Calculated properties

1. CoNi3Fe2 [P3m1]: DFT-r2SCAN electronic DOS in a window of about ±0.2 eV centered on the Fermi energy 0.857 states/eV per atom, spin polarisation near the Fermi level -68.47 %, largest atomic spin magnetic moment 2.738 μB
2. Ge2Ga2S5 [P-3m1], (0001)-plane biaxial strain: -2.4%: SCAN electronic DOS in a window of about ±0.2 eV centered on the Fermi energy 0.125 states/eV per atom
3. TiCu2Ga [Fm-3m]: DFT-HSE06 electronic DOS in a window of about ±0.2 eV centered on the Fermi energy 0.297 states/eV per atom, average electron speed at the Fermi level 7.179 10⁵ m/s
4. CoTi2Se4 [C2/m]: DFT-HSE06 electronic DOS in a window of about ±0.2 eV centered on the Fermi energy 0.232 states/eV per atom, spin polarisation near the Fermi level -48.71 %, largest atomic spin magnetic moment 1.983 μB
5. UPtGa5 [P4/mmm]: MS0 electronic DOS in a window of about ±0.2 eV centered on the Fermi energy 0.857 states/eV per atom, spin polarisation near the Fermi level 57.86 %
6. HfMnCoPt [Pmmm], (001)-plane biaxial strain: +0.5%: DFT-PBEsol electronic DOS in a window of about ±0.2 eV centered on the Fermi energy 0.630 states/eV per atom, average electron speed at the Fermi level 3.588 10⁵ m/s, spin polarisation near the Fermi level -64.37 %, largest atomic spin magnetic moment 3.142 μB, total energy per atom referenced to zero strain 0.630 meV/atom, ⟨σ∥⟩ (tension positive) 1.348 GPa
7. Nb3In [Pm-3n], under biaxial strain of +2% in the (001) plane, other dimensions fixed: DFT-HSE06 electronic DOS in a window of about ±0.2 eV centered on the Fermi energy 1.011 states/eV per atom, total energy per atom referenced to zero strain 13.92 meV/atom, ⟨σ∥⟩ (tension positive) 6.137 GPa
8. YAu4Ag2 [I4/mmm], (001)-plane biaxial strain: -1%: DFT-PBEsol electronic DOS in a window of about ±0.2 eV centered on the Fermi energy 0.525 states/eV per atom, total energy per atom referenced to zero strain 2.142 meV/atom, ⟨σ∥⟩ (tension positive) -1.926 GPa
9. BaRh2S6 [P-31m]: DFT (LDA) electronic DOS in a window of about ±0.2 eV centered on the Fermi energy 0.513 states/eV per atom
10. InTa3Bi5 [P6/mmm], (10-10)-plane biaxial strain: -2%: DFT-HSE06 (remark: doubtful: the k-mesh, or the interpolation on it, may be too coarse) electronic DOS in a window of about ±0.2 eV centered on the Fermi energy 0.443 states/eV per atom
11. WAlGe [I4mm]: DFT-PBEsol electronic DOS in a window of about ±0.2 eV centered on the Fermi energy 0.468 states/eV per atom, average electron speed at the Fermi level 3.748 10⁵ m/s
12. Nb6GaSn [Pm-3]: DFT-PBEsol electronic DOS in a window of about ±0.2 eV centered on the Fermi energy 1.490 states/eV per atom
13. Y2OsPt3Si4 [P-4m2]: DFT-r2SCAN electronic DOS in a window of about ±0.2 eV centered on the Fermi energy 0.286 states/eV per atom
14. Zr3CP [Cmcm]: optB88-vdW electronic DOS in a window of about ±0.2 eV centered on the Fermi energy 0.427 states/eV per atom
15. YAu2GaAl [P4/nmm], +0.8% biaxial strain in the (001) plane: DFT-PBEsol electronic DOS in a window of about ±0.2 eV centered on the Fermi energy 0.476 states/eV per atom, ⟨σ∥⟩ (tension positive) 0.769 GPa
16. Ta2Se3 [P21/m]: TPSS electronic DOS in a window of about ±0.2 eV centered on the Fermi energy 0.428 states/eV per atom